We ran r²SCAN+rVV10 on Ag2Ni3Sn2 (010) in Cm (thickness t = 4.0 Å) and found that its theoretical bandgap energy is 0.0 eV.